Computed values

At the PBE level, RbCl [Pm-3m] shows a bulk modulus B of 17 GPa. In the lab, it shows a bulk modulus of 18.2 GPa (CsCl structure, high-pressure phase, equation-of-state fit extrapolated to zero pressure, high-pressure X-ray diffraction). At the PBEsol level, anatase HfO2 shows a bulk modulus B of 191 GPa. Experimentally, HfO2 (PbCl2 type, Pnma) has a bulk modulus of 340 GPa. At the MACE-MPA-0 (machine-learned potential) level, Mo1 Re1 W6 [P-4m2, No. 115] (1 + 1 superlattice) shows a bulk modulus B of 308 GPa. According to MACE-MPA-0 (machine-learned potential), Pd2NiPtGe4 [Pm] (1 + 1 superlattice) has a bulk modulus B of 123 GPa. According to r2SCAN, Ba1 Cl4 Sr1 [P4/mmm, No. 123] (1 + 1 superlattice) has a bulk modulus B of 35 GPa. At the PET-OMat-S (machine-learned potential) level, Hg1 S1 Te1 Zn1 [P3m1, No. 156] shows a bulk modulus B of 45 GPa. According to Stillinger-Weber (force field), Cd2ZnSeSTe [Pmn21] (2 + 2 superlattice) has a bulk modulus B of 60 GPa. At the EAM (force field) level, Mo4 Ta1 W1 [Cmme, No. 67] (2 + 2 superlattice) shows a bulk modulus B of 262 GPa. According to SevenNet-0 (machine-learned potential), Cu1 Hg1 Li2 Sb2 [P3m1, No. 156] (1 + 1 superlattice) has a bulk modulus B of 52 GPa. At the PET-OMat-S (machine-learned potential) level, Mo1 N2 W1 [P3m1, No. 156] (2 + 2 superlattice) shows a bulk modulus B of 368 GPa. According to PET-OMat-S (machine-learned potential), Co2 Fe2 Ni2 Pd1 Pt1 [Pmmm, No. 47] (1 + 1 superlattice) has a bulk modulus B of 181 GPa. At the PET-OMat-S (machine-learned potential) level, Ni3 S1 Se1 [P3, No. 143] (3 + 3 superlattice) shows a bulk modulus B of 116 GPa. At the MACE-MPA-0 (machine-learned potential) level, C1 Hf3 N1 [R32, No. 155] shows a bulk modulus B of 221 GPa. At the PET-MAD-S 1.6+D3(BJ) (machine-learned potential) level, HfZrS2Se2 [P3m1] (2 + 2 superlattice) shows a bulk modulus B of 35 GPa. At the EAM (force field) level, Co1 Ni2 Pd2 [R3m, No. 160] shows a bulk modulus B of 157 GPa. According to MACE-MPA-0 (machine-learned potential), Al1 As2 Ga2 In1 N2 [Pc, No. 7] (2 + 2 superlattice) has a bulk modulus B of 75 GPa. At the SevenNet-0 (machine-learned potential) level, Mo1 Ta1 Zr1 [Cmmm, No. 65] (1 + 1 superlattice) shows a bulk modulus B of 151 GPa. According to PET-OMat-S+D3(BJ) (machine-learned potential), I6 Mg1 Sn2 [P-31m, No. 162] has a bulk modulus B of 27 GPa. At the MACE-MPA-0 (machine-learned potential) level, Fe2PdPtNi4 [Pm] (2 + 2 superlattice) shows a bulk modulus B of 198 GPa. At the MACE-MPA-0 (machine-learned potential) level, Li1 Sb1 Se2 [Pmmn, No. 59] shows a bulk modulus B of 31 GPa. At the LDA level, CuAu-ordered Ga2AsP [P-4m2, No. 115] (1 + 1 superlattice) shows a bulk modulus B of 84 GPa. At the PET-OMat-S (machine-learned potential) level, Mn3 Pb1 Sn1 V3 [P3m1, No. 156] (2 + 2 superlattice) shows a bulk modulus B of 99 GPa. At the PET-OMat-S (machine-learned potential) level, N1 Ta1 W1 [P3m1, No. 156] (3 + 3 superlattice) shows a bulk modulus B of 282 GPa. At the PET-OMat-S (machine-learned potential) level, Ge1 S1 Se1 Sn1 [P4/mmm, No. 123] shows a bulk modulus B of 59 GPa.